Computed values

Al(acac)I2 on the Al-terminated NiAl(100) surface, acac: acetylacetonate; rev-vdW-DF2; shortest Al-Al bond length at the adsorbate/surface interface: 2.65 angstrom; nearest-neighbour C_ads–Al_surf distance: 2.10 angstrom; nearest-neighbour O_ads–Al_surf distance: 1.81 angstrom; nearest-neighbour I_ads–Al_surf distance: 2.89 angstrom; d_max(C-C) within the adsorbate: 1.52 angstrom; intramolecular Al–O bond length of the adsorbed species: 1.85 angstrom
Al(CH3)2 adsorbed on Al-terminated RuAl(100) precovered with 2.5 Me-amd per nm², 1.61 nm² cell, Me-amd: N,N'-dimethylacetamidinate; rev-vdW-DF2; shortest Al-Al bond length at the adsorbate/surface interface: 2.54 angstrom; nearest-neighbour Al_ads–Ru_surf distance: 2.60 angstrom; nearest-neighbour C_ads–Al_surf distance: 2.27 angstrom; longest intra-adsorbate Al-C bond length: 2.14 angstrom; longest intra-adsorbate C-H bond length: 1.11 angstrom